Computed values

Crystal	Space group	Method	Result
Li3PaPu2Se6	C2/m	DFT (r2SCAN)	Pa spin moment magnitude (with SOC) 1.00 μ_B; Pu spin moment magnitude (with SOC) 4.87 μ_B; total spin magnetic moment with spin-orbit coupling 11.61 μB per formula unit
Hf2FeAg	P4/mmm	DFT (r2SCAN)	Hf spin moment magnitude (with SOC) 0.26 μ_B; Fe spin moment magnitude (with SOC) 1.67 μ_B
GdTaO4 (gadolinium tantalate)	I41/a	DFT (r2SCAN)	Gd spin moment magnitude (with SOC) 6.86 μ_B
Rb3NpGe2O8	C2/m	DFT (r2SCAN)	Np spin moment magnitude (with SOC) 1.67 μ_B; total spin magnetic moment with spin-orbit coupling 1.88 μB per formula unit
RbYPuCl6	P-31c	r²SCAN+U	Pu spin moment magnitude (with SOC) 5.28 μ_B; total spin magnetic moment with spin-orbit coupling 5.86 μB per formula unit
Na2Mn2SnS6	C2/m	DFT (r2SCAN)	Mn spin moment magnitude (with SOC) 3.65 μ_B
HgH2F5	P1	r²SCAN+rVV10	Hg spin moment magnitude (with SOC) 0.31 μ_B
Cs3SrPu2Cl9	P-3m1	r²SCAN+U	Pu spin moment magnitude (with SOC) 5.29 μ_B; total spin magnetic moment with spin-orbit coupling 11.72 μB per formula unit
MgZrAu2	P4/mmm	DFT (r2SCAN)	Zr spin moment magnitude (with SOC) 0.45 μ_B; total spin magnetic moment with spin-orbit coupling 0.72 μB per formula unit
CsNp(PO4)2	P-3	DFT (r2SCAN)	Np spin moment magnitude (with SOC) 1.66 μ_B; total spin magnetic moment with spin-orbit coupling 1.79 μB per formula unit
LaEuPt2Ge4	Amm2	DFT (r2SCAN)	Eu spin moment magnitude (with SOC) 6.74 μ_B
CuSb2Xe2F16	P21/c	r²SCAN+rVV10	Cu spin moment magnitude (with SOC) 0.77 μ_B; total spin magnetic moment with spin-orbit coupling 1.00 μB per formula unit